DFT results

V_O–2H complex near the SiO2/4H-SiC(11-20) interface, 0.6 Å into the amorphous SiO2 from interface 1
functional: HSE06
remark: one site in one model; the passivant doesn't stay bonded at the defect
spin-only total magnetic moment of the supercell, charge state +4: 0.00 μB

interstitial Si near the interface of HfO2/SiO2 on Si(001), 0.4 Å into the amorphous SiO2 from interface 2, the first interface of SiO2 with HfO2, bonded to 3 O + 1 Si at charge +2, bonded to 3 O + 1 Si at charge 0
functional: HSE06
remark: one site in one model
spin-only total magnetic moment of the supercell, charge state 0: 0.00 μB
shortest bond length of the Si atom, to O, charge state 0: 1.631 angstrom
IAO atomic charge of Si for the defect in charge state 0: 1.29 e

regular Si-Si bond with an added N atom near the SiO2/Si(001) interface, 0.2 Å into the amorphous SiO2 from interface 2
functional: HSE06
remark: one site in one model; its rebonding leaves an atom further out short of a bond
spin-only total magnetic moment of the supercell, charge state -1: 0.00 μB
shortest bond length of the N atom, to Si, charge state -1: 1.712 angstrom
IAO atomic charge of N for the defect in charge state -1: -1.10 e

germanium vacancy close to the Ge(001)/SiO2 interface, 0.8 Å into the Ge from interface 1, at a site bonded to 2 Ge + 2 O
functional: HSE06
remark: one site in one model
spin-only total magnetic moment of the supercell, charge state +1: 1 μB
closest O···Ge approach across the vacancy at charge state +1: 1.85 angstrom
max. Hirshfeld spin per atom (Ge, q = +1): 0.41 μB

O vacancy near the interface of SiO2 on a Si0.75Ge0.25(001) layer strained to the Si lattice, 5.6 Å into the amorphous SiO2 from interface 1, at a site bonded to 2 Si
functional: HSE06
remark: one site in one model
spin-only total magnetic moment of the supercell, charge state 0: 0.00 μB
minimum silicon–silicon separation across the vacancy in the 0 charge state: 2.52 angstrom

substitutional Al on an Zr site near the amorphous ZrO2/amorphous Al2O3 interface, 2.7 Å into the amorphous ZrO2 from interface 1, at a site bonded to 8 O
functional: HSE06
remark: one site in one model
spin-only total magnetic moment of the supercell, charge state +1: 0.00 μB
shortest bond length of the Al atom, to O, charge state +1: 1.775 angstrom
IAO atomic charge of Al for the defect in charge state +1: 1.23 e

Si(001)/Si4O5N2 system, Si dangling bond (backed by three Si, a centre of the Pb family) with added Br near the interface, 0.9 Å into the Si from interface 1
functional: HSE06
remark: one site in one model
spin-only total magnetic moment of the supercell, charge state 0: 0.00 μB
shortest bond length of the Br atom, to Si, charge state 0: 2.260 angstrom
IAO atomic charge of Br for the defect in charge state 0: -0.13 e

V_O defect in the interface region of a-La2O3 on a-HfO2, 4.9 Å into the amorphous La2O3 from interface 1, at a site bonded to 4 La
functional: HSE06
remark: one site in one model
spin-only total magnetic moment of the supercell, charge state -1: 1 μB
minimum lanthanum–lanthanum separation across the vacancy in the -1 charge state: 3.75 angstrom
max. Hirshfeld spin per atom (La, q = -1): 0.27 μB

single-atom Cl adsorbate on the Se face of unsupported Janus 2H MoSSe monolayer
functional: HSE06
remark: such sites, shapes and spins missed their lab check
net spin magnetic moment (q = +1): 0.0 μB
nearest-neighbour Cl–Se distance in charge state +1: 2.16 angstrom
height of the Cl atom above the outermost atomic plane (q = +1): 1.97 angstrom
Q_B(Cl) at q = +1: -0.27 e
net spin magnetic moment (q = 0): 1 μB
nearest-neighbour Cl–Se distance in charge state 0: 2.55 angstrom

OH-treated Ga dangling bond (N3 back-bonded) near the Si3N4/GaN interface on the polar faces, 0.6 Å into the GaN from interface 1, the Ga face, (0001), of GaN against Si3N4
functional: HSE06
remark: one site in one model; its depth differs with its charge
spin-only total magnetic moment of the supercell, charge state 0: 0.00 μB

an O vacancy with added H near the interface of amorphous La2O3 on amorphous SiO2, 1.8 Å into the amorphous La2O3 from interface 1
functional: HSE06
remark: one site in one model
spin-only total magnetic moment of the supercell, charge state +1: 0.00 μB
shortest bond length of the H atom, to La, charge state +1: 2.461 angstrom
IAO atomic charge of H for the defect in charge state +1: -0.34 e

interstitial O near the interface of SiO2 on the polar faces of Al0.25Ga0.75N, 0.3 Å into the amorphous SiO2 from interface 2, the N face, (000-1), of Al0.25Ga0.75N against SiO2, bonded to 1 Ga + 1 O + 1 Si at charge +2, bonded to 1 Ga + 1 Si at charge -2
functional: HSE06
remark: one site in one model; the defect moves or rebonds away from this site
spin-only total magnetic moment of the supercell, charge state +2: 0.00 μB
length of the shortest bond formed by the O atom, with O, in the +2 charge state: 1.459 angstrom
IAO atomic charge of O for the defect in charge state +2: -0.38 e

N_O + H near the interface of amorphous Al2O3 on amorphous InGa3Zn2O8, 0.2 Å into the amorphous InGa3Zn2O8 from interface 1
functional: HSE06
remark: one site in one model; the passivant doesn't stay bonded at the defect; its depth differs with its charge
spin-only total magnetic moment of the supercell, charge state +1: 1 μB
max. Hirshfeld spin per atom (N, q = +1): 0.77 μB

interstitial H near the interface of SiO2 on relaxed Si0.25Ge0.75(001), 0.4 Å into the Si0.25Ge0.75 from interface 1, bonded to 2 Si at charge +1, bonded to 1 Si at charge -1
functional: HSE06
remark: one site in one model; its rebonding leaves an atom further out short of a bond
spin-only total magnetic moment of the supercell, charge state -1: 0.00 μB
shortest bond length of the H atom, to Si, charge state -1: 1.520 angstrom
IAO atomic charge of H for the defect in charge state -1: -0.19 e

interstitial H atom close to the interface of amorphous Al2O3 with single-layer MoS2, 0.4 Å into the monolayer MoS2 from interface 2, bonded to 1 O at charge +1, bonded to 1 Al at charge -1
functional: HSE06+D3(BJ)
remark: one site in one model; its depth differs with its charge
spin-only total magnetic moment of the supercell, charge state -1: 0.00 μB
shortest bond length of the H atom, to Al, charge state -1: 1.580 angstrom
IAO atomic charge of H for the defect in charge state -1: -0.26 e

an O vacancy near the interface of amorphous HfO2 on monolayer MoS2, 4.3 Å into the amorphous HfO2 from interface 2, at a site bonded to 4 Hf
functional: HSE06+D3(BJ)
remark: one site in one model
spin-only total magnetic moment of the supercell, charge state +2: 0.00 μB
minimum hafnium–hafnium separation across the vacancy in the +2 charge state: 3.42 angstrom

regular As-As bond with 2 added F atoms near the Al2O3/As-terminated GaAs(001) interface, 1.0 Å into the GaAs from interface 1, the upper As-terminated (001) face of GaAs against Al2O3
functional: HSE06
remark: one site in one model
spin-only total magnetic moment of the supercell, charge state 0: 0.00 μB

single Ag interstitial in silicon-rich amorphous SiN:H with 13% H content, charge -1, mean over cells' lowest sites
functional: r2SCAN
remark: the glass is a bond-switching model
total spin moment M_tot: 0.0 μB

a Ga vacancy with added H near the interface of Si3N4 on the polar faces of Al0.25Ga0.75N, 3.2 Å into the Al0.25Ga0.75N from interface 1, the metal face, (0001), of Al0.25Ga0.75N against Si3N4
functional: HSE06
remark: one site in one model; the defect moves or rebonds away from this site
spin-only total magnetic moment of the supercell, charge state +3: 1 μB
shortest bond length of the H atom, to N, charge state +3: 1.020 angstrom
IAO atomic charge of H for the defect in charge state +3: 0.29 e
max. Hirshfeld spin per atom (Ga, q = +3): 0.18 μB

one Cl atom on free-standing pristine monolayer 1H-MoS2, at the transition state for passing through
functional: RPBE-D3(0) on r2SCAN+rVV10 geometries
remark: bonds of the sheet break open; new bonds form within the sheet
net spin magnetic moment μ_s: 1 μB

O on N's site with added H near the interface of Al2O3 on GaN(0001), 4.1 Å into the GaN from interface 1, the Ga face, (0001), of GaN against Al2O3
functional: HSE06
remark: one site in one model; the passivant doesn't stay bonded at the defect; its depth differs with its charge
spin-only total magnetic moment of the supercell, charge state +2: 0.00 μB

interstitial H near the interface of SiO2 on relaxed Si0.5Ge0.5(001), 1.0 Å into the amorphous SiO2 from interface 2, bonded to 1 Ge + 1 Si at charge +1, bonded to 1 Si at charge -1
functional: HSE06
remark: one site in one model
spin-only total magnetic moment of the supercell, charge state +1: 0.00 μB
shortest bond length of the H atom, to Si, charge state +1: 1.528 angstrom
IAO atomic charge of H for the defect in charge state +1: -0.15 e

isolated C atom on free-standing pristine single-layer 1H-MoS2, at the transition state for passing through
functional: HSE06-D3(BJ) on r2SCAN+rVV10 geometries
remark: bonds of the sheet break open
net spin magnetic moment μ_s: 2 μB
calculated occupied–unoccupied gap at the Brillouin-zone centre (81-atom periodic sheet): 0.94 eV

one Ne atom on free-standing monolayer 1H-MoS2 with a vacancy of one Mo and all its six S neighbours, in its physisorption well
functional: RPBE-D3(0) on r2SCAN+rVV10 geometries
net spin magnetic moment μ_s: 6 μB

C_O + F near the interface of amorphous Al2O3 on amorphous InGaZnO4, 1.2 Å into the amorphous InGaZnO4 from interface 1
functional: HSE06
remark: one site in one model; its depth differs with its charge
spin-only total magnetic moment of the supercell, charge state 0: 1 μB
max. Hirshfeld spin per atom (C, q = 0): 0.47 μB

an O vacancy with added F near the interface of HfO2 on Si(001), 2.7 Å into the amorphous HfO2 from interface 1, the upper (001) face of Si against HfO2
functional: HSE06
remark: one site in one model
spin-only total magnetic moment of the supercell, charge state +1: 0.00 μB
shortest bond length of the F atom, to Hf, charge state +1: 2.212 angstrom
IAO atomic charge of F for the defect in charge state +1: -0.49 e

N_O + H near the interface of amorphous SiO2 on amorphous InGaZnO4, 1.1 Å into the amorphous InGaZnO4 from interface 2
functional: HSE06
remark: one site in one model
spin-only total magnetic moment of the supercell, charge state +1: 1 μB
max. Hirshfeld spin per atom (N, q = +1): 0.79 μB

C on Si's site with added H near the interface of pseudomorphic Si0.75Ge0.25 on Si(001), 3.4 Å into the Si from interface 1
functional: HSE06
remark: one site in one model
spin-only total magnetic moment of the supercell, charge state 0: 1 μB
max. Hirshfeld spin per atom (Si, q = 0): 0.44 μB

V_In centre in the near-interface region of Al2O3 on cation-terminated In0.5Ga0.5As(001), 0.3 Å into the In0.5Ga0.5As from interface 2, the lower cation-terminated (001) face of In0.5Ga0.5As against Al2O3, at a site bonded to 2 As + 3 O
functional: HSE06
remark: one site in one model; the defect moves or rebonds away from this site
spin-only total magnetic moment of the supercell, charge state +1: 0.00 μB
closest O···As approach across the vacancy at charge state +1: 1.82 angstrom

substitutional Ga on an Hf site near the amorphous HfO2/amorphous InGaZn4O7 interface, 2.1 Å into the amorphous HfO2 from interface 2, at a site bonded to 8 O
functional: HSE06
remark: one site in one model
spin-only total magnetic moment of the supercell, charge state +2: 1 μB
shortest bond length of the Ga atom, to O, charge state +2: 1.950 angstrom
IAO atomic charge of Ga for the defect in charge state +2: 0.98 e
max. Hirshfeld spin per atom (O, q = +2): 0.47 μB

an O vacancy near the interface of Al2O3 on Si(001), 1.0 Å into the amorphous Al2O3 from interface 2, the lower (001) face of Si against Al2O3, at a site bonded to 2 Al + 1 Si
functional: HSE06
remark: one site in one model
spin-only total magnetic moment of the supercell, charge state +2: 0.00 μB
closest Si···Al approach across the vacancy at charge state +2: 3.23 angstrom

interstitial oxygen near the interface between amorphous Al2O3 and the underlying amorphous In3GaZn2O8, 0.3 Å into the amorphous Al2O3 from interface 1, bonded to 3 Al at charge 0, bonded to 3 Al + 1 In at charge -2
functional: HSE06
remark: one site in one model; the defect moves or rebonds away from this site; its depth differs with its charge
spin-only total magnetic moment of the supercell, charge state -1: 1 μB
shortest bond length of the O atom, to Al, charge state -1: 1.783 angstrom
IAO atomic charge of O for the defect in charge state -1: -0.90 e
max. Hirshfeld spin per atom (O, q = -1): 0.57 μB